Calculated properties

AgCo7Ge8Te8 in P1
functional: DFT-r2SCAN
bulk modulus B0: 99 GPa

K2Cd3GeP4 in P-3m1
functional: DFT-r2SCAN
enthalpy of formation: -0.35 eV atom⁻¹